Q: What does HSE give for TlVF6 (space group R-3m) (on the lattice of TlTaF6)?
A: The calculated E_g is 4.2 eV.